DFT results

reaction Ru(CH3)Cp(CO)2(g) + 3 N2H4(g) → Ru(s) + 6 HCN(g) + 2 CO(g) + 7 H2(g) by CCSD(T) with measured sublimation enthalpies => heat of reaction at 298 K (ΔH) 4.92 eV
the reaction MoBr4(g) + 4 SiH(CH3)3(g) → Mo(s) + 4 SiBr(CH3)3(g) + 2 H2(g) by ωB97M(2) with measured sublimation enthalpies (remark: the same calculation in ωB97M-V missed its lab check) => heat of reaction at 298 K (ΔH) -3.94 eV
reaction 1/2 [RhCl(CO)2]2(g) + 1/4 [AlH(CH3)2]2(g) → Rh(s) + 1/2 Al(CH3)Cl2(g) + 2 CO(g) + 1/2 CH4(g) by CCSD(T) with measured sublimation enthalpies => heat of reaction at 298 K (ΔH) -0.40 eV
the reaction Ni(iPr-amd)2(g) + 2 SiH2I2(g) → NiSi2(s) + 2 CH3CH(CH3)NCCH2(g) + 2 CH3CN(g) + C2H2(g) + 4 H2(g) + 4 HI(g), iPr-amd: N,N'-diisopropylacetamidinate by ωB97M(2) with measured sublimation enthalpies and rev-vdW-DF2's formation energy of the solid (remark: the same calculation in ωB97M-V missed its lab check) => heat of reaction at 298 K (ΔH) 8.94 eV
reaction Ir(C2H4)2(acac)(g) + 47/4 O2(g) → Ir(s) + 9 CO2(g) + 15/2 H2O(g), acac: acetylacetonate by ωB97M-V with measured sublimation enthalpies (remark: this method missed its lab check) => heat of reaction at 298 K (ΔH) -51.82 eV
the reaction Ti(CH3CH(CH3)O)4(g) + Si2H6(g) → TiSi2(s) + 4 CH3C(CH3)O(g) + 5 H2(g) by ωB97M(2) with measured sublimation enthalpies and rev-vdW-DF2's formation energy of the solid (remark: the same calculation in ωB97M-V missed its lab check) => heat of reaction at 298 K (ΔH) 4.18 eV
reaction NbBr5(g) + 2 SiHCl3(g) + 9/2 H2(g) → NbSi2(s) + 5 HBr(g) + 6 HCl(g) by ωB97M-V with measured sublimation enthalpies and rev-vdW-DF2's formation energy of the solid (remark: this method missed its lab check) => heat of reaction at 298 K (ΔH) 5.05 eV
reaction 13/3 AlH3(N(CH3)3)(g) + TiBr4(g) → Al3Ti(s) + 4/3 AlBr3(g) + 13/3 N(CH3)3(g) + 13/2 H2(g) by CCSD(T) with measured sublimation enthalpies and rev-vdW-DF2's formation energy of the solid => heat of reaction at 298 K (ΔH) -0.92 eV
reaction Pt(CH3)3Cp(g) + SiH2I2(g) → PtSi(s) + CpH(g) + 3/2 C2H4(g) + H2(g) + 2 HI(g) by ωB97M-V with measured sublimation enthalpies and rev-vdW-DF2's formation energy of the solid (remark: this method missed its lab check) => heat of reaction at 298 K (ΔH) -0.71 eV